* non-crystalline In–Ga–Zn oxide with [In]:[Ga]:[Zn] = 1:3:2, O atom (neighbours Ga at 1.82 Å (which has 3 O), Ga at 1.83 Å (4 O); 2.67 Å from the defect) at an O vacancy (charge +1; the missing O was bonded to 2 Ga and 1 Zn; nearest metals Ga at 1.6 Å, Ga at 1.9 Å, Zn at 2.1 Å, Zn at 3.8 Å and Ga at 3.8 Å): LAK on r2SCAN geometries (remark: not checked against measurements; a learned potential made the glass; this form is never the stable one in HSE06) isotropic ¹⁷O hyperfine coupling -49.5 MHz, principal ¹⁷O hyperfine value (smallest in size) -34.7 MHz, principal ¹⁷O hyperfine value (middle in size) -35.3 MHz, principal ¹⁷O hyperfine value (largest in size) -78.5 MHz
* low-density amorphous InGaZnO$_4$ (5.53 g/cm³), O atom (neighbours In at 2.05 Å (which has 4 O), In at 2.21 Å (5 O), In at 2.22 Å (5 O); 3.24 Å from the defect) at an O vacancy (charge +1; the missing O was bonded to 1 In, 1 Ga and 1 Zn; nearest metals Ga at 1.9 Å, In at 2.1 Å, Zn at 2.7 Å, Zn at 2.8 Å and Zn at 3.4 Å): LAK on r2SCAN geometries (remark: not checked against measurements; a learned potential made the glass; it may ionize in a larger cell; this form is never the stable one in HSE06) isotropic ¹⁷O hyperfine coupling -38.9 MHz, principal ¹⁷O hyperfine value (smallest in size) -28.2 MHz, principal ¹⁷O hyperfine value (middle in size) -29.0 MHz, principal ¹⁷O hyperfine value (largest in size) -59.5 MHz